Simulation summary

Task: estimate the transition-state theory on optB88-vdW//r²SCAN+rVV10 result for MoCl5 adsorbed on a full inhibitor layer of (tert-butyl)(dimethylamino)dimethylsilane (bound by SiMe2(tBu)(NMe2) + H* → SiC6H15* + C2H7N; 2.1 per nm²), less one molecule per cell, on amorphous SiO2 with 4.1 OH per nm² (1.45 nm² cell, gas at 10 Pa) (remark: not checked against measurements; one patch of a glass that a learned potential made; the slab has a lower form; with estimated vibrations).
Answer: common logarithm of the fraction of sites occupied by the intact molecule at equilibrium at 400 °C, disregarding reactions -6.8

Q: What does scalar-relativistic ωB97M-V give for an isolated system of one neutral calcium atom and one neutral chromium atom (lowest electronic state found, relative to the separated-atom limit) (remark: not checked against measurements)?
A: The pair interaction energy at an interatomic distance of 0.2 Å is 9155.2 eV, the pair interaction energy at an interatomic distance of 0.25 Å is 5729.5 eV, the pair interaction energy at an interatomic distance of 0.3 Å is 3740.8 eV, the pair interaction energy at an interatomic distance of 0.35 Å is 2516.3 eV, the pair interaction energy at an interatomic distance of 0.4 Å is 1749.3 eV and the pair interaction energy at an interatomic distance of 0.45 Å is 1260.6 eV.

Task: estimate the rev-vdW-DF2 result for an ordered monolayer of the alcohol C18H38O (R-OH → RO* + H*, R = octadecyl, H* on a surface anion) on pristine m-HfO2(-111) (molecular coverage 2.29 nm⁻², 1 per periodic cell) (remark: this kind of calculation missed its lab check).
Answer: monolayer thickness (top atom of the uncoated surface to top atom of the molecules, excluding H) 10.7 angstrom

Task: estimate the RPBE//rev-vdW-DF2 result for Ta(HCl)N adsorbed on N-terminated ε-TaN(10-11) (remark: the same calculation in rev-vdW-DF2 missed its lab check; some starts fell apart, so it may be short-lived).
Answer: E_form using solid Ta and HCl, NH3 and H2 gases as references -0.17 eV

Q: What does rev-vdW-DF2//r²SCAN+rVV10 give for the reaction HBr(g) → Br(surface) + 1/2 H2(g) on initially bare Al(110), after adsorbing 6.7 Br per nm² (0.90 nm² cell) (remark: r2SCAN+rVV10 missed its lab check)?
A: The average reaction energy from zero to this coverage is -1.52 eV.

Q: What does r²SCAN on r²SCAN+rVV10 geometries give for a C atom (bonded to H and 2 C, and to Ru of the surface; one of 2 alike) of intact adsorbed CoCp2 on bare RuAl(110) (coverage 1.00 per nm²) (remark: partly dissociated, with a bond stretched by over 18%; at best metastable, as a reacted form is lower)?
A: The Q_Bader of C (ground state) is -0.12 e, the Q_Bader of C (final state, incl. core-hole charge) is -1.17 e and the adsorbate's uptake of Bader electrons in response to core ionisation (overstates the charge transfer) is 0.90.

Q: What does r²SCAN on r²SCAN+rVV10 geometries give for a C atom (bonded to 3 H and C) of intact adsorbed MeCHO on pristine molybdenum (110) substrate (adsorbed at a surface density of 0.89 × 10¹⁴ per cm²)?
A: The Q_Bader of C (ground state) is 0.05 e, the Q_Bader of C (final state, incl. core-hole charge) is -1.11 e and the adsorbate's uptake of Bader electrons in response to core ionisation (overstates the charge transfer) is 0.47.

Q: What does LDA on r²SCAN+rVV10 geometries give for a suspended 6-cation-layer-thick TiO2 membrane cut parallel to the (001) plane of anatase (I41/amd) (2×2 cell, with 1 × (O replaced by 2 F) on each face per 57 Å² cell) (remark: not checked against measurements; these methods wrongly put other TiO2 phases below rutile)?
A: The energy relative to the bulk rutile (P42/mnm) phase and free HF and H2O at 0 K is 162.4 meV per cation and the relative energy of the corresponding bulk phase (bulk rutile, P42/mnm, taken as zero) is -35.8 meV per cation.

Task: estimate the transition-state theory on ωB97M-V//r²SCAN+rVV10 (no better than guessing on published processes) result for the initial uptake of Si2Cl6 after the inhibitor (dimethylamino)trimethylsilane (100 Pa; a layer with a one-molecule gap in each cell wherever it stays, which leaves SiOCH with none) on Si(100)-(2×1), with one H on each dimer atom versus methylated amorphous SiO2 (a model of SiOCH), with 2.8 Si-CH3 and 1.4 OH per nm² (partial pressure of the precursor: 10 Pa) (remark: r2SCAN+rVV10 missed its lab check on sticking probabilities; first steps on ideal surfaces, not a film's selectivity; one patch of a glass that a learned potential made; the limits are for a further step that takes 1 s or no time; the slab may have a lower form; this approach missed its lab check on selectivity).
Answer: decadic logarithm of the rate of uptake on H-terminated Si normalised to that on SiOCH (lower bound, 250 °C) -9.9, decadic logarithm of the rate of uptake on H-terminated Si normalised to that on SiOCH (lower bound, 400 °C) -7.4, decadic logarithm of the rate of uptake on H-terminated Si normalised to that on SiOCH (lower bound, 550 °C) -5.8, upper limit on the base-10 logarithm of the ratio of precursor uptake rates on hydrogen-passivated silicon versus SiOCH at 250 °C -6.5, upper limit on the base-10 logarithm of the ratio of precursor uptake rates on hydrogen-passivated silicon versus SiOCH at 400 °C -4.8 and upper limit on the base-10 logarithm of the ratio of precursor uptake rates on hydrogen-passivated silicon versus SiOCH at 550 °C -3.7

Task: estimate the rev-vdW-DF2 result for the reaction Mo((CH3)3CN)(NH)* → Mo((CH3)3CN)* + NH* on Mo/N-terminated β-Mo2N(001).
Answer: TS Mo···N distance (bond cleavage) 2.77 angstrom, modulus of the imaginary harmonic frequency of the transition structure on a rigid slab 203 1/cm, net Bader charge of the adsorbate at the transition state -0.98 e and zero-point energy correction to the forward activation energy -0.02 eV

Q: What does HSE06 ΔSCF on r²SCAN+rVV10 geometries give for a C atom (bonded to 3 H and N, and to Zr of the surface) of intact adsorbed HfCp(NMe2)3 on bare (-111) surface of monoclinic ZrO2 (adsorbed at a surface density of 0.75 × 10¹⁴ per cm²) (remark: its lab check passed, but had no case like this)?
A: The C 1s XPS binding energy referred to the vacuum level of the surface before adsorption and calibrated to a single measured peak is 290.79 eV.

Task: estimate the transition-state theory on ωB97M-V//PBE0-D3(BJ) result for the gas-phase reaction In(vinyl)3 → InH(vinyl)2 + C2H2 (remark: not checked against measurements).
Answer: log10 k_uni (s⁻¹) in the high-pressure limit at 200 °C -10.5, log10 k_uni (s⁻¹) in the high-pressure limit at 300 °C -6.1 and log10 k_uni (s⁻¹) in the high-pressure limit at 400 °C -3.0